Calculated properties

1. CdCoO2 in No. 115, [110] axis strained uniaxially by +1%: PBEsol lattice constant a 3.358 Å, lattice constant c 4.773 Å, density 6.277 g/cm³, mean distance to the nearest neighbour 1.999 Å, shortest distance from Cd to its first shell of neighbours 2.211 Å, longest distance from Cd to its first shell of neighbours 2.211 Å